| compound | space group | system | method | remark | directional harmonic mean hole mass ⟨1/mh*⟩⁻¹ [m_0] | ΔE vs. the undeformed cell [meV/atom] | average in-plane stress (tensile positive) [GPa] |
|---|---|---|---|---|---|---|---|
| AgSbTi2O6 | R3 | -2.25% biaxial strain in the (0001) plane, other dimensions held | LDA+U | doubtful: it relaxed to a cell whose proportions differ from the given one's by over 8% | 2.397 | 15.07 | -9.121 |